{"compound": "pyroxene CaZnGe2O6", "method": "HSEsol", "calculated minimum direct band gap [eV]": 4.70, "calculated density [g/cm^3]": 4.93, "energy relative to competing phases [meV/atom]": 25}
{"compound": "α-B6O", "method": "hybrid DFT (HSE06)", "calculated minimum direct band gap [eV]": 2.81}
{"compound": "Cu2ZnIn2S5", "space_group": "No. 8", "method": "hybrid DFT (HSE06)", "calculated minimum direct band gap [eV]": 1.19, "calculated energy gap including spin-orbit interaction [eV]": 1.19, "calculated density [g/cm^3]": 4.55, "energy relative to competing phases [meV/atom]": 12}
{"compound": "CaSeO3", "space_group": "No. 14", "method": "hybrid DFT (HSE06)", "calculated minimum direct band gap [eV]": 6.07}